Calculated properties

With rev-vdW-DF2, we obtain for the reaction TiCpCl3* → TiCl3* + (Cp)* on Al-terminated γ-TiAl(110) precovered with 6.6 H per nm² (1.37 nm² surface supercell) (remark: counts from the reactant's rearranged layer; the top may be too high, as its layer is in a higher form than the reactant's; DFT didn't follow the whole path) a Ti-C separation at the saddle point for the dissociating bond of 3.30 Å, a ν‡ (magnitude of the imaginary frequency, fixed slab) of 51 cm^-1, a net Bader charge of the adsorbate at the transition state of -1.76 e and a ZPE(TS) − ZPE(reactant state) of -0.08 eV. With rev-vdW-DF2, we obtain for the reaction Ti(CH3)(Cp)* → Ti(CH3)* + (Cp)* on Si/Ti-terminated Ti5Si3(0001) (remark: the saddle has no imaginary mode on a rigid slab; the program warned about an electronic state) a Ti-C separation at the saddle point for the dissociating bond of 2.65 Å, a net Bader charge of the adsorbate at the transition state of -0.71 e and a ZPE(TS) − ZPE(reactant state) of -0.02 eV. Calculations on the reaction Ti(N(CH3)2)3(Cp)* → Ti(N(CH3)2)3* + (Cp)* on N/Ti-terminated TiN(100) with rev-vdW-DF2 (remark: the saddle is mainly another motion than the bond's breaking) yield a Ti-C separation at the saddle point for the dissociating bond of 2.30 Å, a ν‡ (magnitude of the imaginary frequency, fixed slab) of 52 cm^-1, a net Bader charge of the adsorbate at the transition state of -0.45 e and a ZPE(TS) − ZPE(reactant state) of -0.04 eV.